Computed values

Calculations on the reaction Al-O + NH3 → Al-NH2 + H-O of one molecule with one Al-O bond in LaAlO3 (amorphous) (molecule-free reference, representative r(Al–O) = 1.76 Å, attacked Al bonded to 4 O, leaving O to 2 Al and 1 La at 120° and 134° to the bond) with r²SCAN+rVV10 (remark: a learned potential made the glass) yield a Bader effective charge of the Al being attacked of 2.46 e and a Bader charge on the leaving O atom of -1.63 e. Calculations on the reaction Al-O + H2 → Al-H + H-O of one molecule with one Al-O bond in Zr2Al2O7 (amorphous) (after reaction, typical Al–O bond of 2.08 Å (attacked Al: 5 O, leaving O: 2 Al, 2 Zr at 91°, 94°, 109° to the bond)) with r²SCAN+rVV10 (remark: a learned potential made the glass; other bonds change too) yield a Bader effective charge of the Al being attacked of 2.47 e, a Bader charge on the leaving O atom of -1.39 e, a Bader effective charge of the attacking H atom from the molecule of -0.62 e and a partial charge (Bader) on the transferred H of 0.59 e.